Computed values

- Mn8P2Sb5As (Cm): PBEsol E_f -0.12 eV atom⁻¹
- LaInZnSe3 (P21/m): HSE06 E_f -1.25 eV atom⁻¹
- In2Te (Cmcm): SCAN+rVV10 (remark: doubtful: it includes the strain energy of another functional's geometry) E_f -0.21 eV atom⁻¹ [experiment: In2Te (orthorhombic, Pnnm): formation enthalpy -0.276 eV/atom (298 K)]
- LiMgH3 (R-3): PBEsol E_f -0.29 eV atom⁻¹
- Hg2Ge2P3As (C2): PBEsol E_f 0.00 eV atom⁻¹
- Pd3AuSn2Sb6 (R-3): N12 (remark: doubtful: it includes the strain energy of another functional's geometry) E_f -0.25 eV atom⁻¹
- Co4GaSe8 (F-43m): r2SCAN+rVV10 E_f -0.40 eV atom⁻¹
- HfV3Bi2 (Cmcm): r2SCAN (remark: doubtful) E_f -0.05 eV atom⁻¹
- TiVRhGa (F-43m): MACE-MPA-0 (machine-learned potential) E_f -0.51 eV atom⁻¹
- PdPt5AlIn (Immm): HSE06 E_f -0.66 eV atom⁻¹
- Na3Ba3AsSb2 (P-62m): HSE06 E_f -0.99 eV atom⁻¹
- BaTiO3 (C2/c): MACE-MPA-0 (machine-learned potential) E_f -3.19 eV atom⁻¹ [experiment: BaTiO3 (P4mm): formation enthalpy -1659.8 kJ/mol (298 K)]
- SrSn5 (Immm): PBEsol E_f -0.32 eV atom⁻¹
- ordered Cd0.75Hg0.25Se0.25Te0.75 (Cm): PET-OMAD-S (machine-learned potential) E_f -0.34 eV atom⁻¹
- Y2SnC (P63/mmc): r2SCAN E_f -0.72 eV atom⁻¹
- Mn2FePd3Ni3 (R32): MACE-MPA-0 (machine-learned potential) (remark: not the ground state) E_f -0.01 eV atom⁻¹